Simulation summary

With r²SCAN, we obtain for tetragonal PtS (+1.5% [001] uniaxial strain) an E(ε) − E(0) of 2.636 meV/atom and a uniaxial stress σ (positive in tension) of 3.024 GPa.